monoclinic hafnium(IV) oxide (space group P2_1/c, monoclinic), substitutional osmium impurity at the hafnium site, μ_tot(q = +3) = 1 μB, μ_tot(q = +2) = 2 μB by DFT (r2SCAN) (remark: the host also self-traps holes; such barriers missed their lab check, and real ones can be far lower) -> classical hole capture barrier at charge +2 from the configuration coordinate diagram 0.17 eV